DFT results

CoAu5, (101) film, about 11 Å thick ({331} on the underlying cubic axes), with Zn for the outermost Au | PBEsol | mean nearest-neighbour (NN) spacing 2.579 Å | z$_{max}$ − z$_{min}$ of the atomic positions 9.540 Å | first-neighbor distance from a substitutional site to the film's host atoms 2.499 Å
ScZrCu$_{4}$Ga$_{2}$ (No. 187), (11$\bar{2}$0) facet, 10.4 Å thick film | r2SCAN | mean nearest-neighbour (NN) spacing 2.549 Å | film thickness (nucleus to nucleus) 8.449 Å | shortest interatomic distance 2.468 Å
Cd3Zn2S3Te2 (Cm), (010) surface, 8.3 Å film | HSE06 | mean nearest-neighbour (NN) spacing 2.446 Å | film thickness (nucleus to nucleus) 7.279 Å | shortest interatomic distance 2.273 Å
SnTe$_{3}$ (No. 123), (110) facet, 18.9 Å thick film | r2SCAN | mean nearest-neighbour (NN) spacing 3.016 Å | film thickness (nucleus to nucleus) 15.98 Å | shortest interatomic distance 2.974 Å
Ta$_{7}$Nb (No. 139), (100) facet, 9.3 Å thick film | r2SCAN | mean nearest-neighbour (NN) spacing 2.767 Å | film thickness (nucleus to nucleus) 6.860 Å | shortest interatomic distance 2.752 Å
MgYNi$_{2}$Si$_{2}$ (No. 164), (10$\bar{1}$0) facet, 10.5 Å thick film | r2SCAN | mean nearest-neighbour (NN) spacing 2.435 Å | film thickness (nucleus to nucleus) 9.224 Å | shortest interatomic distance 2.192 Å
TiRu$_{2}$Ni$_{3}$Al$_{4}$ (No. 99), (110) facet, 6.3 Å thick film | r2SCAN | mean nearest-neighbour (NN) spacing 2.474 Å | film thickness (nucleus to nucleus) 4.466 Å | shortest interatomic distance 2.348 Å
YPt$_{3}$P (No. 107), (100) facet, 7.9 Å thick film | r2SCAN | mean nearest-neighbour (NN) spacing 2.399 Å | film thickness (nucleus to nucleus) 6.565 Å | shortest interatomic distance 2.237 Å
Hf$_{4}$NiAl (No. 124), (101) facet, 4.1 Å thick film | r2SCAN | mean nearest-neighbour (NN) spacing 2.603 Å | film thickness (nucleus to nucleus) 2.510 Å | shortest interatomic distance 2.386 Å
NbRhPtCu (No. 119), (100) facet, 5.9 Å thick film | r2SCAN | mean nearest-neighbour (NN) spacing 2.645 Å | film thickness (nucleus to nucleus) 3.888 Å | shortest interatomic distance 2.585 Å
strontium molybdate(VI) (No. 14), (001) facet, 3.5 Å thick film | HSE06 | mean nearest-neighbour (NN) spacing 1.867 Å | film thickness (nucleus to nucleus) 3.149 Å | shortest interatomic distance 1.731 Å
silver indium disulfide (No. 33), (100) facet, 10.5 Å thick film | HSE06 | mean nearest-neighbour (NN) spacing 2.436 Å | film thickness (nucleus to nucleus) 8.940 Å | shortest interatomic distance 2.378 Å